## ScRh2Ga3 in #63
r2SCAN results
resistivity times mean free path along worst axis: 21.9 ×10⁻¹⁶ Ω m²

## C8H10Cl2O4Pb2 in #14
r2SCAN+rVV10 results
hole mass (at 2° from c): 1.4 m_e
hole mass (along b): 2.1 m_e
hole mass (at 2° from the normal to the bc plane): 8.8 m_e

## C2H4F7OSb in #14
r2SCAN+rVV10 results
mean Bader charge (Sb): 3.40 e
mean Bader charge (H): 0.18 e
mean Bader charge (C): 1.00 e
mean Bader charge (O): -1.13 e
mean Bader charge (F): -0.71 e

## Sr2Rh4PdSb3 in #115, recoil-free γ-ray resonance absorption by antimony-121
r2SCAN results
mean isomer shift against InSb: 1.67 mm/s

## NH5VSe2O7 in #11
r2SCAN+U results
formation energy: -1.12 eV/atom

## SrSnOSe in Pnma
r2SCAN+rVV10 results
shear modulus: 14.4 GPa
Young's modulus: 37.4 GPa
Poisson ratio: 0.30
density: 5.21 g/cm³
hydrostatic bulk modulus: 21.3 GPa
universal anisotropy index: 3.4

## Eu2H3I in #164
r2SCAN results
other spins edge below the valence band top: 2.07 eV
other spins edge above the conduction band bottom: 0.60 eV

## Ta2Nb5V in I4/mmm
r2SCAN results
resistivity times mean free path along worst axis: 9.31 ×10⁻¹⁶ Ω m²

## monoclinic CaGa2O4
r2SCAN results
mean Bader basin volume (Ca): 12.5 Å³
mean Bader basin volume (Ga): 8.8 Å³
mean Bader basin volume (O): 15.6 Å³

## BaNiO2 in Cmcm
r2SCAN+U results
bulk modulus: 85 GPa

## Ba2RuCuN in #123
r2SCAN+rVV10 results
quadrupole coupling size (Ru): 265 MHz
highest NQR line (Ru): 79.4 MHz
field gradient Vzz (Cu): 0.35 ×10²¹ V/m²
field gradient's asymmetry (Cu): 0.00
quadrupole coupling size (Cu): 1.88 MHz
highest NQR line (Cu): 0.939 MHz

## CaCr4C4 in #87
r2SCAN results
mean Bader charge (Ca): 1.40 e
mean Bader charge (Cr): 1.18 e
mean Bader charge (C): -1.53 e